formula; system; theory; remark; ΔEB(O 1s, initial state) with respect to the pristine-film O average [eV]; initial-state ΔBE(O 1s) vs. the same atom without the defect [eV]
amorphous InGaZnO4 of low density (5.24 g/cm³); "O atom (bonded to 2 In, 1 Ga and 1 Zn; 3.77 Å from the defect) at interstitial H (charge -1; as H on metal; nearest metals Zn at 1.8 Å, In at 1.9 Å, Zn at 2.7 Å, Ga at 2.7 Å and In at 2.8 Å)"; r2SCAN; "not checked against measurements; a learned potential made the glass; usually not the lowest form at this charge; includes a lasting rearrangement of the glass; without the cell's charged background, about 0.2 eV higher per unit of positive charge; with the core hole its sign may differ"; 0.26; -0.24